Computed values

| Compound | Case | Functional | Hf–Cl bond length [angstrom] | Shortest bond distance r(Hf–OH) [angstrom] | Longest Hf–O(hydroxide) bond length [angstrom] |
|---|---|---|---|---|---|
| [HfCl2(OH)4]²⁻ dianion in the aqueous phase | octahedral, singlet | B3LYP-D4/C-PCM with no outer waters | 2.655 | 2.048 | 2.072 |